{"formula": "W-Ru compound WRu₃", "sg": "#194", "case": "(0001) facet", "xc": "r2SCAN", "ΔE_ads of undissociated H₂O at the r²SCAN level [eV]": -0.59}
{"formula": "Ge5SbTe7", "sg": "Cm", "case": "(001) surface", "xc": "r2SCAN", "ΔE_ads of undissociated H₂O at the r²SCAN level [eV]": -0.24}
{"formula": "Cr-Pt-Ga compound CrPt₄Ga₂", "sg": "#2", "case": "(010) facet", "xc": "r2SCAN", "ΔE_ads of undissociated H₂O at the r²SCAN level [eV]": -0.55}
{"formula": "GeSb₇", "sg": "#6", "case": "(001) facet", "xc": "r2SCAN", "ΔE_ads of undissociated H₂O at the r²SCAN level [eV]": -0.21}
{"formula": "tantalum silver aluminum carbide (Ta₄Ag₃Al₄C₂)", "sg": "#6", "case": "(001) facet", "xc": "r2SCAN", "ΔE_ads of undissociated H₂O at the r²SCAN level [eV]": -0.51}
{"formula": "yttrium nickel germanide (Y₃Ni₈Ge₈)", "sg": "#139", "case": "(001) facet", "xc": "r2SCAN", "ΔE_ads of undissociated H₂O at the r²SCAN level [eV]": -0.16}
{"formula": "LiCo2Ni6Ga9As2", "sg": "P2/m", "case": "(010) surface", "xc": "r2SCAN", "ΔE_ads of undissociated H₂O at the r²SCAN level [eV]": -0.69}
{"formula": "LiMgMnIn₁₃GaAs₁₆", "sg": "#1", "case": "(10-1) facet", "xc": "r2SCAN", "ΔE_ads of undissociated H₂O at the r²SCAN level [eV]": -0.79}
{"formula": "Sr₄Cu₃Sb₄S₁₂", "sg": "#1", "case": "(100) facet", "xc": "r2SCAN", "ΔE_ads of undissociated H₂O at the r²SCAN level [eV]": -0.79}
{"formula": "magnesium titanium nitride (MgTi₂N)", "sg": "#164", "case": "(0001) facet", "xc": "r2SCAN", "ΔE_ads of undissociated H₂O at the r²SCAN level [eV]": -0.39}
{"formula": "zirconium lead carbide (Zr₄Pb₃C₂)", "sg": "#156", "case": "(0001) facet", "xc": "r2SCAN", "ΔE_ads of undissociated H₂O at the r²SCAN level [eV]": -0.10}
{"formula": "Ta-Co-Ga compound TaCo₄Ga₃", "sg": "#59", "case": "(001) facet", "xc": "r2SCAN", "ΔE_ads of undissociated H₂O at the r²SCAN level [eV]": -0.37}
{"formula": "magnesium titanium nitride (Mg₃Ti₄N₄)", "sg": "#164", "case": "(0001) facet", "xc": "r2SCAN", "ΔE_ads of undissociated H₂O at the r²SCAN level [eV]": -0.38}
{"formula": "Pb₅Bi₂₁MnThTe₂₀Se₄S₄", "sg": "#8", "case": "(001) facet", "xc": "r2SCAN", "ΔE_ads of undissociated H₂O at the r²SCAN level [eV]": -0.70}
{"formula": "manganese iron nitride (Mn₂FeN₃)", "sg": "#194", "case": "(0001) facet", "xc": "r2SCAN", "ΔE_ads of undissociated H₂O at the r²SCAN level [eV]": -0.59}
{"formula": "manganese iron germanide (Mn₃FeGe₂)", "sg": "#72", "case": "(010) facet", "xc": "r2SCAN", "ΔE_ads of undissociated H₂O at the r²SCAN level [eV]": -0.58}
{"formula": "Zr3Tl2C2", "sg": "R-3m", "case": "(0001) surface", "xc": "r2SCAN", "ΔE_ads of undissociated H₂O at the r²SCAN level [eV]": -0.21}
{"formula": "Mo₃OS₃", "sg": "#148", "case": "(10-11) facet", "xc": "r2SCAN", "ΔE_ads of undissociated H₂O at the r²SCAN level [eV]": -1.01}
{"formula": "Co-Ni-Pt compound Co₂Ni₂Pt₅", "sg": "#12", "case": "(001) facet", "xc": "r2SCAN", "ΔE_ads of undissociated H₂O at the r²SCAN level [eV]": -0.27}
{"formula": "Ni₅Pt₁₀CuZn₃Al", "sg": "#6", "case": "(11-3) facet", "xc": "r2SCAN", "ΔE_ads of undissociated H₂O at the r²SCAN level [eV]": -0.64}
{"formula": "Pd-Tl compound Pd₁₃Tl₂", "sg": "#69", "case": "(001) facet", "xc": "r2SCAN", "ΔE_ads of undissociated H₂O at the r²SCAN level [eV]": -0.40}
{"formula": "Ru-Zn-Sn compound Ru₂ZnSn", "sg": "#194", "case": "(11-20) facet", "xc": "r2SCAN", "ΔE_ads of undissociated H₂O at the r²SCAN level [eV]": -0.49}
{"formula": "Nb-Re-Ru-Au compound Nb₂ReRuAu₂", "sg": "#51", "case": "(001) facet", "xc": "r2SCAN", "ΔE_ads of undissociated H₂O at the r²SCAN level [eV]": -0.24}
{"formula": "Sc-Rh-Hg compound Sc₉Rh₁₂Hg₅", "sg": "#65", "case": "(010) facet", "xc": "r2SCAN", "ΔE_ads of undissociated H₂O at the r²SCAN level [eV]": -0.17}
{"formula": "Rh2Ir2Si3As", "sg": "P21/c", "case": "(100) surface", "xc": "r2SCAN", "ΔE_ads of undissociated H₂O at the r²SCAN level [eV]": -0.28}
{"formula": "Mo₃S₃I", "sg": "#148", "case": "(10-11) facet", "xc": "r2SCAN", "ΔE_ads of undissociated H₂O at the r²SCAN level [eV]": -0.88}
{"formula": "tantalum gold carbide (Ta₆Au₅C₄)", "sg": "#166", "case": "(0001) facet", "xc": "r2SCAN", "ΔE_ads of undissociated H₂O at the r²SCAN level [eV]": -0.23}
{"formula": "technetium phosphide (Tc₂P)", "sg": "#62", "case": "(101) facet", "xc": "r2SCAN", "ΔE_ads of undissociated H₂O at the r²SCAN level [eV]": -0.68}
{"formula": "NbRh5P", "sg": "P4/mmm", "case": "(001) surface", "xc": "r2SCAN", "ΔE_ads of undissociated H₂O at the r²SCAN level [eV]": -0.31}
{"formula": "tantalum gold carbide (Ta₆Au₇C₄)", "sg": "#166", "case": "(0001) facet", "xc": "r2SCAN", "ΔE_ads of undissociated H₂O at the r²SCAN level [eV]": -0.35}
{"formula": "vanadium sulfide (V₅S₈)", "sg": "#156", "case": "(20-21) facet", "xc": "r2SCAN", "ΔE_ads of undissociated H₂O at the r²SCAN level [eV]": -0.76}
{"formula": "Ir-Au-Be compound Ir₁₀Au₂₂Be₁₅", "sg": "#10", "case": "(001) facet", "xc": "r2SCAN", "ΔE_ads of undissociated H₂O at the r²SCAN level [eV]": -0.24}